At the LDA level, a (1 0 0)-oriented surface of Y4SiAs2Se (I-4m2) (14.3 Å thick film) (remark: doubtful) shows an E_vac − E_F of 4.1 eV.
According to r2SCAN+SOC, Sc incorporated on the Y sublattice in Mg3Y3CuZnAl (P-6) (sublattice concentration 1/9) (remark: doubtful: it includes the strain energy of another functional's geometry) has an energy of substitution of 0.3 eV.
At the r2SCAN level, ScRuGa (P-62m) shows a density of states N(E) averaged over approximately E_F ± 0.4 eV of 0.496 states/eV per atom.
According to rev-vdW-DF2, a neutral Si interstitial in Sr2Rh2GeSi (P4mm) (24-atom cell, from the pure elements) (remark: doubtful: it includes the strain energy of another functional's geometry) has an E_f of -0.2 eV.